Simulation summary

RbSc4TiB8O2 in R-3m / r2SCAN+rVV10 / net magnetization: 0.00 Bohr magnetons per atom